Simulation summary

Formula	Symmetry	Method	Result
KPuCl5	C2/c	r2SCAN+U	nearest-neighbour bond length d(Pu–Cl) 2.54 Å; nearest-neighbour bond length d(K–Cl) 3.15 Å
tetragonal ordered Ni3Sb0.5As0.5	P4/mmm, no. 123	r²SCAN	nearest-neighbour bond length d(Ni–As) 2.50 Å; shortest Ni–Ni distance 2.50 Å; nearest-neighbour bond length d(Ni–Sb) 2.57 Å
tetragonal CoYSi	P4/nmm, no. 129	r²SCAN	nearest-neighbour bond length d(Co–Si) 2.34 Å; nearest-neighbour bond length d(Y–Co) 2.87 Å
ε-NiIn	P6/mmm	r²SCAN	nearest-neighbour bond length d(Ni–In) 2.61 Å; shortest Ni–Ni distance 2.61 Å
monoclinic Sc2AgLiSe4	P2/m, no. 10	r²SCAN	nearest-neighbour bond length d(Sc–Se) 2.71 Å; nearest-neighbour bond length d(Li–Se) 2.83 Å; nearest-neighbour bond length d(Ag–Se) 2.85 Å
tetragonal AgPdBaSb2	P4/nmm, no. 129	r2SCAN+rVV10	nearest-neighbour bond length d(Pd–Sb) 2.68 Å; nearest-neighbour bond length d(Ag–Sb) 2.86 Å; nearest-neighbour bond length d(Ba–Sb) 3.60 Å
triclinic Mn3(SeO3)3·H2O	P-1, no. 2	r2SCAN+U	nearest-neighbour bond length d(H–O) 0.97 Å; nearest-neighbour bond length d(Se–O) 1.67 Å; nearest-neighbour bond length d(Mn–O) 2.07 Å
monoclinic NbULiO6	P2_1/c, no. 14	r²SCAN	nearest-neighbour bond length d(Nb–O) 1.78 Å; nearest-neighbour bond length d(U–O) 1.82 Å; nearest-neighbour bond length d(Li–O) 1.95 Å